Simulation summary

CrNi₉Al₂ (P4/mmm, no. 123) by r2SCAN -> orbital-resolved DOS at EF for Cr 3d (eV⁻¹ per Cr atom) 0.95, orbital-resolved DOS at EF for Ni 3d (eV⁻¹ per Ni atom) 0.81, orbital-resolved DOS at EF for Al 3p (eV⁻¹ per Al atom) 0.099
Y₁₀IrSb₅ (Pmc2₁, no. 26) by r²SCAN+rVV10 -> mean Bader effective charge QB of Y 1.36 e, mean Bader effective charge QB of Ir -3.27 e, mean Bader effective charge QB of Sb -2.07 e
C₃H₅NO₂SZn (P2₁2₁2₁, no. 19) by r²SCAN+rVV10 -> energy above the convex hull 161 meV/atom, crystal binding energy relative to isolated atoms 4.40 eV/atom, calculated density 2.53 g/cm³
CaBe2Ge2-type SrPd₂Sb₂ by r2SCAN -> spectral width of the hyperbolic regime 0.00 eV, mean interband ε″ (800–2500 nm) 35
CsPt₂B₂ (C2/m, no. 12) by r2SCAN -> real part of the dielectric function at 633 nm 5.8, absorptive part ε2 of the complex permittivity for 633 nm light 0.77
FePS (Pmn2₁, no. 31) by r2SCAN -> Im ε_inter at ħω = 3 eV 16, Im ε_inter at ħω = 5 eV 14
Rb₂Zn₃BeF₁₂ (R3̄m, no. 166) by r2SCAN -> (ρλ)_max (worst transport axis) 61.7 ×10⁻¹⁶ Ω m², charge-current spin polarization Pj -100 %
ZrGe (Fm3̄m, no. 225) by r2SCAN -> Im ε_inter at ħω = 3 eV 14, Im ε_inter at ħω = 5 eV 9.1